Computed values

Pt7Rh3 (C2/m, #12)
functional: PET-MAD-S 1.6 (machine-learned potential)
remark: without LO-TO splitting
highest-frequency Γ mode without LO–TO splitting: 203 cm⁻¹

Au2Mg4Ni (R-3m, #166)
functional: DFT-PBEsol
remark: without LO-TO splitting
highest-frequency Γ mode without LO–TO splitting: 286 cm⁻¹

Bi5S4SbTe5 (Cm, #8)
functional: PET-OMat-S+D3(BJ) (machine-learned potential)
remark: without LO-TO splitting
highest-frequency Γ mode without LO–TO splitting: 222 cm⁻¹

Ga4Mn3 (R-3m, #166)
functional: DFT-PBEsol
remark: without LO-TO splitting
highest-frequency Γ mode without LO–TO splitting: 269 cm⁻¹

HfSi3Ta4 (I4/mcm, #140)
functional: PET-OMat-S (machine-learned potential)
remark: without LO-TO splitting
highest-frequency Γ mode without LO–TO splitting: 407 cm⁻¹

AuInSc (P-62m, #189)
functional: DFT-PBEsol
remark: without LO-TO splitting
highest-frequency Γ mode without LO–TO splitting: 211 cm⁻¹

MoTa5 (P-3m1, #164)
functional: DFT-PBEsol
remark: without LO-TO splitting
highest-frequency Γ mode without LO–TO splitting: 202 cm⁻¹

Nb5Mn4Ru (P4/mmm)
functional: MACE-MPA-0 (machine-learned potential)
remark: without LO-TO splitting
highest-frequency Γ mode without LO–TO splitting: 269 cm⁻¹

Au3SnSb2 (I4/mmm)
functional: PET-MAD-S 1.6 (machine-learned potential)
remark: without LO-TO splitting
highest-frequency Γ mode without LO–TO splitting: 133 cm⁻¹

Ni3Sc2Y (P4/mmm, #123)
functional: DFT-PBEsol
remark: without LO-TO splitting
highest-frequency Γ mode without LO–TO splitting: 271 cm⁻¹

CuGaGe (F-43m, #216)
functional: DFT-PBEsol
remark: without LO-TO splitting
highest-frequency Γ mode without LO–TO splitting: 190 cm⁻¹

Ag3Al6Zn (P-3m1, #164)
functional: DFT-PBEsol
remark: without LO-TO splitting
highest-frequency Γ mode without LO–TO splitting: 351 cm⁻¹

Ba2CuP2Pd (P-6m2, #187)
functional: DFT-PBEsol
remark: without LO-TO splitting
highest-frequency Γ mode without LO–TO splitting: 292 cm⁻¹

Ag2AlBSe4 (I-4, #82)
functional: DFT-PBEsol
remark: without LO-TO splitting
highest-frequency Γ mode without LO–TO splitting: 544 cm⁻¹

Ir3La2Ru (P63/mmc, #194)
functional: PET-OMat-S (machine-learned potential)
remark: without LO-TO splitting
highest-frequency Γ mode without LO–TO splitting: 214 cm⁻¹

BCCoZr (P4/nmm, #129)
functional: DFT-PBEsol
remark: without LO-TO splitting
highest-frequency Γ mode without LO–TO splitting: 1007 cm⁻¹

Ag4RhSc5 (P4/mmm, #123)
functional: MACE-MPA-0 (machine-learned potential)
remark: without LO-TO splitting
highest-frequency Γ mode without LO–TO splitting: 198 cm⁻¹

Ba8Ca (I4/mmm, #139)
functional: DFT-PBEsol
remark: without LO-TO splitting
highest-frequency Γ mode without LO–TO splitting: 100 cm⁻¹

Co2Ge2Zr (I4/mmm, #139)
functional: MACE-MPA-0 (machine-learned potential)
remark: without LO-TO splitting
highest-frequency Γ mode without LO–TO splitting: 294 cm⁻¹

Co6NiPd (P3m1, #156)
functional: DFT-PBEsol
remark: without LO-TO splitting
highest-frequency Γ mode without LO–TO splitting: 297 cm⁻¹

N6Sc5Zr (C2/m, #12)
functional: DFT-PBEsol
remark: without LO-TO splitting
highest-frequency Γ mode without LO–TO splitting: 632 cm⁻¹

Hg2Se4TeZn3 (Imm2, #44)
functional: Stillinger-Weber (force field)
remark: without LO-TO splitting
highest-frequency Γ mode without LO–TO splitting: 323 cm⁻¹

ZrSnS4 (C2/c)
functional: DFT (LDA)
remark: without LO-TO splitting
highest-frequency Γ mode without LO–TO splitting: 335 cm⁻¹

FeCo5Ni12 (Cmmm)
functional: PET-OMat-S (machine-learned potential)
remark: without LO-TO splitting
highest-frequency Γ mode without LO–TO splitting: 279 cm⁻¹

Y5PtTe4 (I4/mmm)
functional: PET-OMat-S (machine-learned potential)
remark: without LO-TO splitting
highest-frequency Γ mode without LO–TO splitting: 167 cm⁻¹

CuGdO3 (Pnma, #62)
functional: DFT-PBEsol
remark: without LO-TO splitting
highest-frequency Γ mode without LO–TO splitting: 626 cm⁻¹

Al3Ru5Ti2 (P2/m, #10)
functional: PET-OMat-S (machine-learned potential)
remark: without LO-TO splitting
highest-frequency Γ mode without LO–TO splitting: 338 cm⁻¹

La2Rh (R-3m, #166)
functional: PET-OMat-S (machine-learned potential)
remark: without LO-TO splitting
highest-frequency Γ mode without LO–TO splitting: 126 cm⁻¹

SrMgCu2Zn2 (P-3m1)
functional: DFT-PBEsol
remark: without LO-TO splitting
highest-frequency Γ mode without LO–TO splitting: 256 cm⁻¹

CoMn2 (I41/amd, #141)
functional: DFT-PBEsol
remark: not the ground state; doubtful; without LO-TO splitting
highest-frequency Γ mode without LO–TO splitting: 287 cm⁻¹

Co4Ni (I4/m, #87)
functional: PET-OMat-S (machine-learned potential)
remark: without LO-TO splitting
highest-frequency Γ mode without LO–TO splitting: 244 cm⁻¹

Al2NiPt (Fm-3m, #225)
functional: MACE-MPA-0 (machine-learned potential)
remark: without LO-TO splitting
highest-frequency Γ mode without LO–TO splitting: 305 cm⁻¹